Calculated properties

Compound & Symmetry & System & experimental value & Theory & Result \\
\hline
potassium lithium vanadium oxide (K$_2$LiVO$_4$) & C2/m & - & - & r2SCAN & formation energy -2.45 eV/atom \\
Ga$_2$ZnSiN$_4$ & I$\bar{4}$ & temperature: 300, bands: hse06, doping: 19 & - & Boltzmann transport with scattering in proportion to the density of states (r2SCAN's bands fitted to HSE06's, with spin-orbit coupling) & n-type Seebeck coefficient S (10¹⁹ cm⁻³, 300 K, DOS-proportional scattering) -109 uV/K; thermopower at room temperature for 10¹⁹ cm⁻³ hole doping with a scattering rate proportional to the density of states 429 uV/K \\
Sc-Rh-In compound ScRh$_2$In & P6$_3$/mmc & - & - & r2SCAN & ρ$_{ph}$(300 K) along the best-conducting direction (r2SCAN, SOC-corrected where applicable) 55.80 μΩ-cm \\
LiBeCrP$_2$O$_8$ & P3 & - & - & r2SCAN+U & computed electronic band gap 3.29 eV \\
Hg3Te2I2 & C2 & - & Hg3Te2I2 (monoclinic, C2/c): density = 7.508 g/cm³ (calculated from X-ray cell) & r2SCAN+rVV10 & mass density 7.12 g/cm3; signed distance to the hull of all other phases (positive above) 40 meV atom⁻¹; cohesive energy E$_c$ 1.67 eV/atom \\
rhodium antimonide (RhSb$_3$) & Im$\bar{3}$ & - & bulk modulus = 95 GPa (skutterudite) & r2SCAN & bulk modulus B$_0$ 97 GPa \\
lithium chromium oxide (Li$_2$CrO$_3$) & Fddd & - & - & r2SCAN+U & mass density 3.88 g/cm3 \\
Ge$_2$SiN$_4$ & P2$_1$/m & - & - & r2SCAN & magnetization M 0.00 μB per atom \\
TmS & Fm-3m & - & - & anisotropic Eliashberg theory in r2SCAN & anisotropic Eliashberg T$_c$ (r2SCAN) 4.4 K \\
monoclinic Ga$_2$CaO$_4$ & - & - & - & r2SCAN & mass density 4.44 g/cm3; signed distance to the hull of all other phases (positive above) 7 meV atom⁻¹; cohesive energy E$_c$ 5.18 eV/atom \\
cesium copper oxide (CsCuO) & I4/mmm & temperature: 300 & - & HSE06 & maximum directional lattice thermal conductivity κ$_{lat}$ at room temperature (BTE with HSE06 force constants) 0.88 W m-1 K-1; average lattice thermal conductivity without isotope scattering at room temperature from the Boltzmann transport equation using HSE06 0.84 W m-1 K-1; proportion of heat-carrying phonon scattering due to 4-phonon interactions at room temperature (Peierls-Boltzmann equation, HSE06 hybrid functional) 17.6 %; Λ at κ$_{cum}$/κ$_L$ = 0.5 (HSE06 phonon BTE, 300 K) 8.9 nm; aa component of the lattice thermal conductivity tensor at room temperature (phonon Boltzmann equation, DFT-HSE06) 0.81 W m-1 K-1; lattice thermal conductivity along the b axis at room temperature from the Boltzmann transport equation with HSE06 0.81 W m-1 K-1 \\
lutetium yttrium nitride (Lu$_5$YN$_4$) & P$\bar{3}$m1 & - & - & r2SCAN & ω$_{max}$(Γ) without LO-TO splitting 556 cm^-1; minimum optical vibrational frequency 43 cm^-1; vibrational frequency of yttrium moving in phase with its own copies 67 cm^-1 \\
Zn$_7$O$_6$S & P2$_1$ & - & - & r2SCAN & mass density 5.48 g/cm3; signed distance to the hull of all other phases (positive above) 32 meV atom⁻¹; cohesive energy E$_c$ 3.68 eV/atom \\
In$_2$Te$_3$Se$_2$ & Cm & - & - & G0W0@r2SCAN (with r2SCAN's spin-orbit coupling added) & computed lowest direct G₀W₀ quasiparticle gap including SOC 2.03 eV; computed energy of the minimum direct gap above E$_g$ in G₀W₀ with SO coupling 0.13 eV \\
Ga$_3$AsS$_3$(010) surface & Cm & - & - & r2SCAN+rVV10 & specific surface energy 0.77 J/m^2 \\
HfAs$_2$Se$_2$ & R$\bar{3}$m & - & - & r2SCAN+rVV10 & mass density 6.30 g/cm3; signed distance to the hull of all other phases (positive above) 20 meV atom⁻¹; cohesive energy E$_c$ 4.55 eV/atom \\
Mg3As2 & Ia-3 & temperature: 300 & - & Boltzmann equation in PET-MAD, on a structure that the potential relaxed and DFT didn't & mean lattice thermal conductivity κ$_L$ at room temperature (BTE, machine learning potential) 4.81 W m-1 K-1; κ$_{ph}$ at room temperature along the most thermally conductive direction, from the BTE using a machine learning potential (MLP) 4.81 W m-1 K-1; lattice contribution to the thermal conductivity at room temperature, minimized over direction (Boltzmann equation, ML interatomic potential) 4.81 W m-1 K-1; MLIP-based Boltzmann-transport lattice thermal conductivity anisotropy (highest/lowest direction) at room temperature 1.00; isotropic average of κ$_l$ at room temperature in the absence of isotopic disorder (MLFF-based Boltzmann transport calculation) 4.84 W m-1 K-1; phonon ⟨Γ/ω⟩ at room temperature (MLIP, BTE) 1.17 % \\
Tl5V3O12 & C2/c & - & - & r2SCAN+U, from the elastic constants & compressional wave speed in the polycrystal 3.75 km s⁻¹; polycrystalline transverse sound velocity 1.92 km s⁻¹; Debye temperature (T$_D$) derived from the elastic tensor 254 K \\
tungsten rhenium carbide (WRe$_2$C) & P6$_3$/mmc & - & - & r2SCAN & volume 12.8 Å3/atom \\
magnesium nickel iridium oxide (Mg$_2$NiIrO$_6$) & P2$_1$/c & - & - & r2SCAN & magnetization M 0.10 μB per atom \\
potassium vanadium oxide (K$_3$V$_5$O$_{14}$) & P$\bar{1}$ & - & - & r2SCAN+rVV10 & formation energy -2.55 eV/atom \\
magnesium technetium boride (MgTc$_2$B$_2$) & P4/mbm & - & - & r2SCAN & mass density 7.58 g/cm3; signed distance to the hull of all other phases (positive above) -43 meV atom⁻¹; cohesive energy E$_c$ 5.70 eV/atom; density of states at the Fermi energy 0.11 per eV per atom \\
HfTa8Pt8AuGa9 & P31m & (10-10) surface & - & r2SCAN & vacuum work function 4.43 eV \\
Zn$_4$Sb$_2$Te$_3$ & P222$_1$ & - & - & r2SCAN+rVV10 & volume 29.6 Å3/atom \\
barium lanthanum silver selenide (Ba$_2$LaAg$_5$Se$_6$) & C2/m & - & - & r2SCAN+rVV10 & bulk modulus B$_0$ 51 GPa \\
Sc3C4 & P4/mnc & - & - & r2SCAN & shear modulus G 91 GPa; Young's modulus 226 GPa \\
BaCa4Se5 & R-3m & wavelength: 355, thickness: 2000, diameter: 80, bias: 5, gap: HSE06, bands: semilocal & - & AMSET (on r2SCAN's bands) & electron mobility (μ$_e$) in the PD 23.7 cm²/Vs; photodiode hole mobility μ$_h$ 16.7 cm²/Vs \\
skutterudite Ge$_3$Ir$_2$Se$_3$ & - & wavelength: 470, thickness: 500, diameter: 20, bias: 1.2, gap: HSE06, bands: semilocal & - & HSE06, with r2SCAN's spin-orbit correction & computed photodiode band gap 1.44 eV \\
YWB4 & P6/mmm & - & - & r2SCAN & magnetization M 0.00 μB per atom \\
MgMo2O5 & Cmcm & - & - & r2SCAN+U & bulk modulus B$_0$ 167 GPa \\
manganese iron hydride (Mn$_2$FeH$_5$) & P4/nmm & - & - & r2SCAN & formation energy -0.03 eV/atom \\
NiMn$_3$N antiperovskite & - & - & - & r2SCAN, by a search for non-collinear orders & total magnetization from a noncollinear calculation 0.00 μB per formula unit \\